| Formula | Symmetry | Case | Method | DOS within ~0.2 eV of EF [states/eV per atom] |
|---|---|---|---|---|
| 2H-NbS2 | P63/mmc | - | r2SCAN meta-GGA | 0.843 |
| orthorhombic HfZr2N3 | Immm | (001) facet, 14.4 Å film | GGA-PBEsol | 0.380 |